DFT results

Compound  Symmetry  System  Method  Remark  Result
BCoFe  Ima2, #46  -  PBEsol  -  density of states N(E) averaged over approximately E$_{F}$ ± 0.2 eV 0.719 states/eV per atom; spin polarization P close to the Fermi level -22.33 %; largest atomic spin magnetic moment 1.978 μ_B
Se$_{4}$TiZr  P2/m, #10  nanosheet, layer number N = 1  PBE+D3(BJ)  doubtful  density of states N(E) averaged over approximately E$_{F}$ ± 0.2 eV 0.170 states/eV per atom
InGaPSb  R3m  -  PBE  -  density of states N(E) averaged over approximately E$_{F}$ ± 0.2 eV 0.153 states/eV per atom; average Fermi velocity 3.629 10⁵ m/s
Ge$_{3}$Sn  R3m, #160  -  PBE  -  density of states N(E) averaged over approximately E$_{F}$ ± 0.2 eV 0.080 states/eV per atom
ThCr2Si2-type Co$_{2}$P$_{2}$Sr  -  (101)-oriented surface, 7.1-Å-thick slab  PBEsol  -  density of states N(E) averaged over approximately E$_{F}$ ± 0.2 eV 0.536 states/eV per atom; largest atomic spin magnetic moment 0.000 μ_B
SSe$_{5}$Sn$_{2}$V  Cm, #8  nanosheet, layer number N = 1  PBE+D3(BJ)  -  density of states N(E) averaged over approximately E$_{F}$ ± 0.2 eV 0.302 states/eV per atom
CoRh  P-6m2, #187  (11-20)-oriented surface, 5.3-Å-thick slab  PBE  -  density of states N(E) averaged over approximately E$_{F}$ ± 0.2 eV 1.270 states/eV per atom; spin polarization P close to the Fermi level -60.55 %; largest atomic spin magnetic moment 2.146 μ_B
MoW  Imma, #74  (001)-oriented surface, 4.4-Å-thick slab  r²SCAN  -  density of states N(E) averaged over approximately E$_{F}$ ± 0.2 eV 0.808 states/eV per atom
1T-VTe2  P-3m1  sheet, 2 layers  PBE  -  density of states N(E) averaged over approximately E$_{F}$ ± 0.2 eV 0.659 states/eV per atom; spin polarization P close to the Fermi level -7.11 %; largest atomic spin magnetic moment 0.656 μ_B
MoSi$_{8}$Ta$_{2}$W  Cmm2, #35  (010)-oriented surface, 8.0-Å-thick slab  PBEsol  -  density of states N(E) averaged over approximately E$_{F}$ ± 0.2 eV 0.500 states/eV per atom
MnP-type TeZr  Pnma, #62  (010)-oriented surface, 3.8-Å-thick slab  PBE  -  density of states N(E) averaged over approximately E$_{F}$ ± 0.2 eV 1.163 states/eV per atom
S$_{2}$Se$_{2}$TaW  Pm, #6  nanosheet, layer number N = 1  PBE+D3(BJ)  -  density of states N(E) averaged over approximately E$_{F}$ ± 0.2 eV 0.501 states/eV per atom
Al$_{2}$NiPt  Pmmm, #47  (110)-oriented surface, 8.5-Å-thick slab  r²SCAN  doubtful  density of states N(E) averaged over approximately E$_{F}$ ± 0.2 eV 0.476 states/eV per atom
C$_{2}$CrMo$_{3}$N$_{2}$  P-6m2, #187  -  PBE  -  density of states N(E) averaged over approximately E$_{F}$ ± 0.2 eV 0.363 states/eV per atom
BiSbYb  Amm2, #38  (010)-oriented surface, 6.9-Å-thick slab  PBE  doubtful  density of states N(E) averaged over approximately E$_{F}$ ± 0.2 eV 1.251 states/eV per atom
HfMoN2  P-6m2  -  PBE  -  density of states N(E) averaged over approximately E$_{F}$ ± 0.2 eV 0.616 states/eV per atom; average Fermi velocity 2.817 10⁵ m/s
Nb$_{3}$Ta  Fm-3m, #225  (110)-oriented surface, 6.9-Å-thick slab  PBEsol  -  density of states N(E) averaged over approximately E$_{F}$ ± 0.2 eV 1.336 states/eV per atom
Nb  Im-3m  (110) surface, 14.0 Å film  r²SCAN  -  density of states N(E) averaged over approximately E$_{F}$ ± 0.2 eV 1.357 states/eV per atom
IrRu  P4/mmm, #123  (110)-oriented surface, 3.8-Å-thick slab  LDA  -  density of states N(E) averaged over approximately E$_{F}$ ± 0.2 eV 1.895 states/eV per atom
CoCu  P-6m2, #187  (11-20)-oriented surface, 6.1-Å-thick slab  PBE  -  density of states N(E) averaged over approximately E$_{F}$ ± 0.2 eV 1.087 states/eV per atom; spin polarization P close to the Fermi level -72.12 %; largest atomic spin magnetic moment 1.905 μ_B
CoNiSi$_{2}$  Pmm2, #25  (110)-oriented surface, 4.4-Å-thick slab  PBE  -  density of states N(E) averaged over approximately E$_{F}$ ± 0.2 eV 0.774 states/eV per atom; largest atomic spin magnetic moment 0.000 μ_B
Pt  Fm-3m, #225  (001)-oriented surface, 7.9-Å-thick slab  PBE+rVV10L  -  density of states N(E) averaged over approximately E$_{F}$ ± 0.2 eV 1.882 states/eV per atom
Bi$_{2}$In$_{2}$Ni$_{3}$  C2/m, #12  (110)-oriented surface, 7.9-Å-thick slab  r²SCAN  -  density of states N(E) averaged over approximately E$_{F}$ ± 0.2 eV 0.542 states/eV per atom
PdNi2  P-3m1  (10-10) surface, 9.1 Å film  PBE  -  density of states N(E) averaged over approximately E$_{F}$ ± 0.2 eV 1.631 states/eV per atom; spin polarization P close to the Fermi level -77.05 %; largest atomic spin magnetic moment 0.822 μ_B